Computed values

Task: estimate the r2SCAN result for Zr13Nb3N16 (Pm-3m).
Answer: cell volume per atom 12 Å³/atom

Task: estimate the r2SCAN+U+rVV10 result for NiMo2O7 (P2/c).
Answer: theoretical density 5.41 g cm⁻³ and formation energy ΔE<sub>cp</sub> relative to the most competing phases 41 meV per atom

Q: What does r2SCAN give for NiZnAs (F-43m)?
A: The incompressibility is 115 GPa.

Task: estimate the r2SCAN result for YPdAu (#107).
Answer: net magnetization 0.0 Bohr magnetons per atom